formula  case  functional  remark  result
the reaction N2H4* + Br* → NH2NH* + HBr* on Mo(110) precovered with 5.3 Br per nm²  1.12 nm² cell  optB88-vdW//rev-vdW-DF2  the same calculation in rev-vdW-DF2 missed its lab check on clean surfaces' barriers; the layer rearranges into a higher form than its reference, and a lower one may exist; the clean surface's value is doubtful  energy of the transition state less that on the clean surface, both relative to the gas 0.86 eV
InGaZnO4 (R3m) with Hf on 6.25% of the Ga sites (7.7×10²⁰ cm⁻³)  crystal with Ga and Zn in separate layers, periodic array of neutral dopants, at the undoped r2SCAN lattice, no spin-orbit coupling  r2SCAN  not checked against measurements  Fermi level above the conduction band edge 0.977 eV
SiO$_{2}$(101) surface (α-cristobalite) bearing 4.9 OH/nm² as single silanols  reaction O-Sn(NMe2)3* + O3 → O-Sn(NMe2)2(NMeCH2-OOOH)* (oxidant's insertion; following O-H* + Sn(NMe2)4 → O-Sn(NMe2)3* + HNMe2; the grafted Sn is bonded to one O of the surface), in-plane supercell area 1.63 nm²  HSE06-D3(BJ)//r2SCAN+rVV10  not checked against measurements  reaction energy (from the separated reactants to the product) -2.43 eV; reaction energy (from the separated reactants to the product, at the best site found) -2.70 eV
beta-carborundum  Ca$_{C}$ center  r2SCAN with HSE06 band edges  an unsure finite-size correction  transition level above valence band (+4/+3) 0.35 eV; transition level below conduction band (+4/+3) 1.88 eV; transition level above valence band (+3/+2) 1.00 eV; transition level below conduction band (+3/+2) 1.22 eV